DFT results

Within HSE06, the (10-10) surface of Y3NiGa3Si2 (P-62m) (17.6 Å film) is found to have a work function of 3.03 eV.

Within HSE06, the (001) face of TaNb2Mo2Si10 (Fmmm) (t_film = 11.4 Å) is found to have a work function of 3.79 eV.

Within r²SCAN, the (100) face of CaCu2Al2 (I4/mmm) (t_film = 8.3 Å) is found to have a work function of 3.84 eV.

Within LDA, the (10-10) face of Sc3FeIn3Ge2 (P-62m) (t_film = 12.2 Å) is found to have a work function of 3.72 eV.

Within PBEsol, the (110) surface of MgAu7Al2 (I4/mmm) (4.3 Å film) is found to have a work function of 4.66 eV.

Within mBEEF, the (11-20) surface of Ni3GeSi (P-6m2) (9.5 Å film) is found to have a work function of 5.07 eV.

The (110) surface of Au5Zn2Al2 (C2/m) (8.2 Å film) was studied in r²SCAN, where its work function equals 4.62 eV.

The (111) surface of AuGa2 (Fm-3m) (3.5 Å film) was studied in PBEsol (remark: doubtful), where its work function equals 4.24 eV.

The (10-10) face of La2AsBi (R-3m) (t_film = 7.7 Å) was studied in PBEsol, where its work function equals 3.02 eV.

The (100) face of BaAu2SnSb (I-4m2) (t_film = 9.4 Å) was studied in HSE06, where its work function equals 3.67 eV.

Within HISS, the (110) face of MgNi2Al (Fm-3m) (t_film = 6.2 Å) is found to have a work function of 4.41 eV.

The (010) surface of ZrPtGe (Pnma) (7.9 Å film) was studied in r²SCAN, where its work function equals 4.39 eV.

Within mBEEF, the (100) face of Sr2Pt2Sn (C2/c) (t_film = 9.8 Å) is found to have a work function of 2.75 eV.

Within HSE06, the (100) surface of RuPt4Pd3 (I4/mmm) (5.8 Å film) is found to have a work function of 5.24 eV.

Within PBEsol, the (010) face of Y3Pt2Ni (P2_1/m) (t_film = 8.7 Å) is found to have a work function of 3.59 eV.

The (100) surface of LaAg2Al2 (I4/mmm) (4.5 Å film) was studied in PBEsol, where its work function equals 3.91 eV.

Within HSE06+D3(BJ), a 2D sheet of NbF4 (I4/mmm) (number of layers: 1) is found to have a work function of 5.64 eV.

A (001) slab of SrPd4Bi2 (around 11 Å in thickness, indices relative to the ordered structure's axes, outermost Bi exchanged for Sb) was studied in LDA, where its work function equals 4.00 eV.

Within r²SCAN, the (100) face of Ca2Al3 (Fdd2) (t_film = 10.1 Å) is found to have a work function of 3.10 eV.

Within BEEF-vdW, the (101) surface of MnAu4Ag (P4/mmm) (6.3 Å film) (remark: not the ground state) is found to have a work function of 4.99 eV.

A (100) film of NbNiAs (about 9 Å thick) was studied in PBEsol, where its work function equals 4.89 eV.

The (100) face of NiCu5 (C2/m) (t_film = 15.0 Å) was studied in TASK, where its work function equals 3.96 eV.

Within HSE06, the (10-10) surface of Ta2RuAl3 (P63/mmc) (13.3 Å film) is found to have a work function of 4.14 eV.

Within r2SCAN+SOC, the (110) face of Hf3MoRu2 (P4/mmm) (t_film = 6.8 Å) is found to have a work function of 4.46 eV.

The (101) face of SrMgZn (P4/nmm) (t_film = 7.9 Å) was studied in r²SCAN, where its work function equals 3.38 eV.

The (100) face of Hf2Au2In (P4_2/mnm) (t_film = 11.2 Å) was studied in HSE06, where its work function equals 4.28 eV.

The (11-20) face of SrNiCuSi (P-6m2) (t_film = 4.0 Å) was studied in PBEsol, where its work function equals 3.40 eV.

Within HSE06, the (100) face of CoNi3 (Imm2) (t_film = 6.1 Å) (remark: doubtful: the run may have ended in a false, metastable or unconverged electronic or spin state) is found to have a work function of 4.33 eV.

Within PBEsol, the (100) face of SrMgPdSi2 (I-4m2) (t_film = 8.5 Å) is found to have a work function of 3.57 eV.

The (10-10) face of CoAuCuSn3 (P-3m1) (t_film = 7.0 Å) was studied in HSE06, where its work function equals 4.28 eV.

Within HISS, a (100) slab of TaWAu (≈8 Å thick, Au → Pt substitution at the outermost Au sites) is found to have a work function of 4.21 eV.

Within r²SCAN, a (11-20) slab of MgIr2Zn6 (~7 Å slab cut parallel to {10-10} of the hexagonal parent structure, with In occupying the outermost Zn sites) is found to have a work function of 4.21 eV.